* Cs₆SeI₄ (No. 167): r2SCAN+rVV10 crystallographic density Dx 3.98 g cm⁻³, energy relative to competing phases 57 meV per atom, cohesive energy Ec 2.81 eV per atom
* NdVO₃(112) surface (No. 11): r2SCAN+U E_ads (NH₃, metal/metalloid ion site) -1.27 eV
* RaSr₃Ti₄O₁₂ (No. 229): HSE06 theoretical VBM–CBM gap 3.31 eV
* Mg₄Nb₂O₉ (No. 165): r²SCAN formation energy of a surface O vacancy 6.01 eV
* Cs₃Ta(O₂)₄ (No. 121): HSE06 net spin moment 0.00 μB per atom
* Y₂Cu₃Si (No. 11): r²SCAN average vacancy-set energy 1.69 eV
* Ag₃VS₄ (No. 215): r2SCAN+rVV10 crystallographic density Dx 4.02 g cm⁻³, energy relative to competing phases 58 meV per atom, cohesive energy Ec 3.76 eV per atom
* Sb₃O₄F(210) surface (No. 13): r2SCAN+rVV10 surface energy γ 0.40 J/m^2
* LiBiO2 (P4/nmm): r²SCAN optical dielectric constant calculated with r2SCAN 7.52
* ThCuPO (P4/nmm): r2SCAN+rVV10 formation energy -2.21 eV per atom
* Ga4SnAs2S (I-42m): r2SCAN+rVV10 atomic volume 23.6 Å³/atom
* SrO₃ (No. 41), element: O: r²SCAN electric field gradient Vzz at the O site -32.21 10²¹ V/m², oxygen quadrupole asymmetry parameter 0.50, ¹⁷O quadrupole coupling constant CQ 19.94 MHz, ¹⁷O NQR frequency of the ±3/2 ↔ ±5/2 transition 5.94 MHz
* TlBi₁₆Mg₇O₄₈(100) surface (No. 69): PBEsol surface energy γ 0.89 J/m^2
* Ga₁₄AlWO₂₄ (No. 1): r²SCAN crystallographic density Dx 6.14 g cm⁻³, energy relative to competing phases 59 meV per atom, cohesive energy Ec 5.08 eV per atom
* Sr7Au3 (P63mc): r²SCAN shear modulus of elasticity 8 GPa, tensile modulus 21 GPa
* Hf₃SiC (No. 63), isolated Cu solute atom: r²SCAN solution energy of Cu relative to its pure element 0.41 eV, Cu solution enthalpy at saturation 0.54 eV, Cu-induced volume change per dopant atom 0.7 Å3, change in heat of solution ΔH_sol on going from the elemental reference to saturation 0.13 eV
* Ca₈N₅ (No. 216): r2SCAN+rVV10 K0 59 GPa
* TiRh₂ (No. 65): r²SCAN atomic volume 14.2 Å³/atom
* In₂GeSe (No. 122): HSE06 hole Fermi surface complexity factor (HSE06) 1.6, HSE06 hole effective mass along the lightest direction 0.73 m₀, largest eigenvalue of the HSE06 hole effective mass tensor 0.73 m₀, smallest HSE06-calculated vertical energy distance from the hole band to the next band near the VB edge 0.02 eV, assured hole Fermi surface complexity factor (HSE06) 1.6, assured valence-band density of states effective mass at the HSE06 level 1.01 m₀
* RbBaPO₄ (No. 62): r²SCAN optical dielectric constant calculated with r2SCAN 2.83
* Ta₃GeC (No. 63): r²SCAN shear modulus of elasticity 120 GPa, tensile modulus 310 GPa
* Ti₂Ta₂C₃ (No. 166): r²SCAN crystallographic density Dx 9.98 g cm⁻³, energy relative to competing phases 6 meV per atom, cohesive energy Ec 7.77 eV per atom, DOS at the Fermi level 0.19 per eV per atom
* Ruddlesden-Popper Ba2SnO4 (I4/mmm): r2SCANh formation energy -2.61 eV per atom
* SrCaP2 (P-62m): HSE06 atomic volume 26.2 Å³/atom